Computed values

r²SCAN predicts that an O atom (bonded to 2 Ga and 1 Zn; 3.23 Å from the defect) at an O vacancy holding one H (charge +1; as H on metal; the missing O was bonded to 2 Ga and 1 Zn; nearest metals Ga at 1.7 Å, Zn at 1.8 Å, Ga at 3.0 Å, Zn at 3.5 Å and Zn at 3.5 Å) in Ga-Zn-O in the amorphous phase (Ga:Zn at. ratio 1:5) (remark: not checked against measurements; a learned potential made the glass; includes a lasting rearrangement of the glass; without the cell's charged background, about 0.2 eV higher per unit of positive charge; with the core hole its sign may differ) has an O 1s binding energy shift without final-state effects, relative to the O average in the defect-free film of 0.04 eV and a change in the atom's initial-state O 1s binding energy on introducing the defect of 0.02 eV.
ωB97M-V//r2SCAN+rVV10 predicts that the reaction Mo(NtBu)2(NMe2)* + H2 → MoH(NtBu)(NHtBu)(NMe2)* on amorphous Si3N4 with 4.3 NH2 and 4.3 NH per nm², carrying the product of N-H* + Mo(NtBu)2(NMe2)2 → N-Mo(NtBu)2(NMe2)* + HNMe2 (2.33 nm² cell) (remark: not checked against measurements; its edge-sharing tetrahedra may be unusually reactive; one patch of a glass that a learned potential made; the slab has a lower form) has an Ea from the adsorbed state of 1.43 eV, a transition-state energy relative to the separated reactants of 1.31 eV and a ΔE, separated reactants → adsorbed products of 0.19 eV.
HSE06 + Boltzmann transport with a constant mean free path predicts that Rh7B3 (space group P6_3mc) (r2SCAN structure) (remark: the same calculation in r2SCAN missed its lab check) has a 295 K ordinary Hall coeff. (low field, B along a, − for electrons, + for holes) of -0.689 ×10⁻¹⁰ m³/C, a low-field ordinary RH (295 K, H ∥ c) of 2.31 ×10⁻¹⁰ m³/C and an orientationally averaged weak-field ordinary Hall coefficient at 295 K of 0.313 ×10⁻¹⁰ m³/C.
transition-state theory on HSE06-D3(BJ)//r2SCAN+rVV10 predicts that the reaction PH3(g) → PH2* + H* (dissociative adsorption; PH2 goes to the Ge atom and H to the Sn atom) at neighbouring atoms of two dimers in one row (bare Ge and bare Sn) on 2×1 reconstruction of the clean Ge(001) surface (2.56 nm² cell) (remark: r2SCAN+rVV10 missed its lab check on barriers) has a log₁₀ of the rate of crossing the barrier from the gas, per free site, in s⁻¹, at p = 1 Torr and T = 300 °C of 3.6, a log₁₀ of the rate of crossing the barrier from the gas, per free site, in s⁻¹, at p = 1 Torr and T = 400 °C of 3.4, a log₁₀ of the rate of crossing the barrier from the gas, per free site, in s⁻¹, at p = 1 Torr and T = 500 °C of 3.3, a log10(k/s⁻¹) from the adsorbed state at 300 °C of 4.9, a log10(k/s⁻¹) from the adsorbed state at 400 °C of 6.0 and a log10(k/s⁻¹) from the adsorbed state at 500 °C of 6.8.